DFT results

vdW-DF-C09 predicts that a neutral vacancy on the Mo sublattice (site 1 of 2) in delta-MoN in P63mc, no. 186 (32-atom cell, N-rich) (remark: doubtful: it includes the strain energy of another functional's geometry) has an energy of formation of -0.01 eV.